| Formula | Case | Functional | Remark | min. d(O–Ga), adsorbate O to surface Ga [Å] | Maximum change in O–O bond length upon adsorption [Å] |
|---|---|---|---|---|---|
| O2 adsorbed on bare β-Ga2O3(010) | coverage 0.73 per nm², intact | r2SCAN+rVV10 | the program warned about an electronic state; the gap nearly closes, so it's sensitive to the cell and method; the surface is metastable, as it has a lower form | 1.97 | 0.113 |